Computed values

With HSE, we obtain for iridium at the lead position (Ir_Pb) in galena (lead sulphide) (with 25% iridium) a calculated energy gap between occupied and unoccupied states of 0.000 eV.
Calculations on a neutral cobalt antisite on the selenium site (Co_Se) (site 3 of 6) in a sheet of PdCo2Ta4Se12 (supercell of 38 atoms) with GGA-PBEsol yield a calculated energy gap between occupied and unoccupied states of 0.000 eV.